{"formula": "GaSc₅N₆", "sg": "P3̄m1", "case": "neutral vacancy on the scandium sublattice (site 3 of 3), 48-atom host supercell, chemical potentials taken from the elemental phases", "xc": "r²SCAN", "defect formation energy [eV]": 10.38}
{"formula": "In₂CO", "sg": "R3m", "case": "neutral interstitial oxygen, 28-atom host supercell, chemical potentials taken from the elemental phases", "xc": "r2SCAN+D3(BJ)-ATM", "remark": "doubtful: it includes the strain energy of another functional's geometry", "defect formation energy [eV]": -1.42}
{"formula": "MoWS₂Te₂", "sg": "P3m1", "case": "neutral vacancy on the tungsten sublattice, 24-atom host supercell, chemical potentials taken from the elemental phases", "xc": "rev-vdW-DF2", "defect formation energy [eV]": 3.18}
{"formula": "palladium diselenide", "sg": "Pa3̄", "case": "neutral antisite selenium on the palladium sublattice, 24-atom host supercell, Se-rich regime", "xc": "PET-OMat-S (machine-learned potential)", "defect formation energy [eV]": 1.18}
{"formula": "rutile-type silica", "case": "neutral vacancy on the silicon sublattice, 24-atom host supercell, Si-rich regime", "xc": "PET-OMat-S (machine-learned potential)", "defect formation energy [eV]": 13.66}
{"formula": "MoWS₄", "sg": "R3m", "case": "neutral antisite tungsten on the molybdenum sublattice, 24-atom host supercell, chemical potentials taken from the elemental phases", "xc": "DFT-LDA", "remark": "doubtful: it includes the strain energy of another functional's geometry", "defect formation energy [eV]": 0.18}
{"formula": "skutterudite iridium triantimonide", "case": "neutral antisite iridium on the antimony sublattice, 32-atom host supercell, Sb-rich regime", "xc": "GGA-PBEsol", "defect formation energy [eV]": 4.35}
{"formula": "AlInPSb", "sg": "P3m1", "case": "neutral vacancy on the antimony sublattice, 36-atom host supercell, chemical potentials taken from the elemental phases", "xc": "GGA-PBE", "remark": "doubtful: it includes the strain energy of another functional's geometry", "defect formation energy [eV]": 2.70}
{"formula": "Cu3In2AlO6", "sg": "C2/m", "case": "neutral In vacancy, 36-atom cell, from the pure elements", "xc": "GGA-PBEsol", "remark": "doubtful", "defect formation energy [eV]": 4.88}
{"formula": "KAgTe", "sg": "P4/nmm", "case": "neutral Te-on-Ag antisite, 24-atom cell, from the pure elements", "xc": "PET-OMat-S (machine-learned potential)", "defect formation energy [eV]": 1.35}
{"formula": "B₂NP", "sg": "R3m", "case": "neutral interstitial boron, 28-atom host supercell, chemical potentials taken from the elemental phases", "xc": "PET-OMat-S (machine-learned potential)", "defect formation energy [eV]": 2.06}
{"formula": "NbTaTiC₃", "sg": "P3m1", "case": "neutral vacancy on the niobium sublattice, 24-atom host supercell, chemical potentials taken from the elemental phases", "xc": "GGA-PBEsol", "defect formation energy [eV]": 5.93}
{"formula": "NiPdSi₄", "sg": "R3̄m", "case": "neutral antisite palladium on the nickel sublattice, 24-atom host supercell, chemical potentials taken from the elemental phases", "xc": "GGA-PBE", "remark": "doubtful: it includes the strain energy of another functional's geometry", "defect formation energy [eV]": 0.76}
{"formula": "MoSeTe", "sg": "P6̄m2", "case": "neutral antisite tellurium on the molybdenum sublattice (next to 6 Se), 24-atom host supercell, chemical potentials taken from the elemental phases", "xc": "rev-vdW-DF2", "defect formation energy [eV]": 4.44}
{"formula": "AlGaIn₂P₄", "sg": "P3m1", "case": "neutral interstitial gallium, 32-atom host supercell, chemical potentials taken from the elemental phases", "xc": "GGA-PBE", "remark": "doubtful: it includes the strain energy of another functional's geometry", "defect formation energy [eV]": 2.70}
{"formula": "Ga5AlAs6", "sg": "P3m1", "case": "neutral As-on-Ga antisite (site 4 of 5), 36-atom cell, from the pure elements", "xc": "MACE-MPA-0 (machine-learned potential)", "defect formation energy [eV]": 1.58}
{"formula": "GeBi₂Te₄", "sg": "R3m", "case": "neutral vacancy on the germanium sublattice, 28-atom host supercell, chemical potentials taken from the elemental phases", "xc": "r2SCAN+rVV10", "defect formation energy [eV]": 1.01}
{"formula": "cubic STO", "case": "neutral vacancy on the titanium sublattice, 40-atom host supercell, chemical potentials taken from the elemental phases", "xc": "GGA-PBE", "remark": "doubtful: it includes the strain energy of another functional's geometry", "defect formation energy [eV]": 14.64}
{"formula": "MoReSn2S8", "sg": "P3m1", "case": "neutral S vacancy (site 1 of 8), 36-atom cell, from the pure elements", "xc": "DFT-LDA", "remark": "doubtful: it includes the strain energy of another functional's geometry", "defect formation energy [eV]": 1.11}
{"formula": "Mo₃WTe₈", "sg": "P6̄m2", "case": "neutral antisite tungsten on the molybdenum sublattice (site 2 of 2), 36-atom host supercell, chemical potentials taken from the elemental phases", "xc": "PET-OMat-S (machine-learned potential)", "remark": "doubtful: it includes the strain energy of another functional's geometry", "defect formation energy [eV]": 0.59}
{"formula": "Ti₄CN", "sg": "Cmmm", "case": "neutral vacancy on the titanium sublattice (next to 1 C and 2 N), 24-atom host supercell, chemical potentials taken from the elemental phases", "xc": "GGA-PBE", "remark": "doubtful: it includes the strain energy of another functional's geometry", "defect formation energy [eV]": 4.06}
{"formula": "TiSn3S4Se4", "sg": "C2/m", "case": "neutral Sn-on-Se antisite, 24-atom cell, from the pure elements", "xc": "GGA-PBEsol", "defect formation energy [eV]": 0.05}
{"formula": "CaF2", "sg": "Fm-3m", "case": "neutral Ca vacancy, 24-atom cell, Ca-rich", "xc": "GGA-PBE", "defect formation energy [eV]": 13.57}
{"formula": "Pb₂SSe", "sg": "P4/mmm", "case": "neutral antisite selenium on the lead sublattice (next to 2 S and 4 Se), 32-atom host supercell, chemical potentials taken from the elemental phases", "xc": "GGA-PBEsol", "defect formation energy [eV]": 2.46}
{"formula": "GePb2", "sg": "I-4m2", "case": "neutral Ge vacancy, 30-atom cell, Pb-rich", "xc": "GGA-PBEsol", "remark": "doubtful: it includes the strain energy of another functional's geometry", "defect formation energy [eV]": 1.22}
{"formula": "InAl2Sb3", "sg": "P3m1", "case": "neutral Al vacancy (site 2 of 2), 24-atom cell, from the pure elements", "xc": "GGA-PBE", "remark": "doubtful", "defect formation energy [eV]": 2.26}
{"formula": "fluorite-type SrCl2", "sg": "Fm-3m", "case": "neutral Cl vacancy, 24-atom cell, Sr-rich", "xc": "MACE-MPA-0 (machine-learned potential)", "defect formation energy [eV]": -0.74}
{"formula": "LiCsBr₂", "sg": "P4/nmm", "case": "neutral vacancy on the bromine sublattice (6-fold site), 32-atom host supercell, chemical potentials taken from the elemental phases", "xc": "GGA-PBEsol", "remark": "doubtful: it includes the strain energy of another functional's geometry", "defect formation energy [eV]": 4.18}
{"formula": "AlInMgO₄", "sg": "R3m", "case": "neutral vacancy on the oxygen sublattice (next to 3 In and 1 Mg), 28-atom host supercell, chemical potentials taken from the elemental phases", "xc": "revPBE+D3", "remark": "doubtful: it includes the strain energy of another functional's geometry", "defect formation energy [eV]": 4.54}
{"formula": "Li₃SbTe₄", "sg": "P4̄3m", "case": "neutral vacancy on the antimony sublattice, 32-atom host supercell, chemical potentials taken from the elemental phases", "xc": "GGA-PBE", "defect formation energy [eV]": 0.90}
{"formula": "ReMo₂TiS₈", "sg": "Pmm2", "case": "neutral antisite titanium on the molybdenum sublattice (site 1 of 2), 24-atom host supercell, chemical potentials taken from the elemental phases", "xc": "r²SCAN", "remark": "doubtful: it includes the strain energy of another functional's geometry", "defect formation energy [eV]": -2.46}
{"formula": "Mg2Sn2As3", "sg": "R3m", "case": "neutral Sn vacancy (3-fold site), 28-atom cell, from the pure elements", "xc": "PW91", "remark": "doubtful: it includes the strain energy of another functional's geometry", "defect formation energy [eV]": 0.85}